Computed values

formula	space group	case	theory	electron affinity [eV]
(10-17) calcite-type indium(III) borate surface	R-3c	terminated by a half layer of InO2 over BO, from the bulk band edges	HSE06 hybrid DFT	3.7
(110) tetragonal CrLaO4Sr surface	I4mm	terminated by a half layer of O over SrLaCrO2, from the bulk band edges	HSE06 hybrid DFT	2.0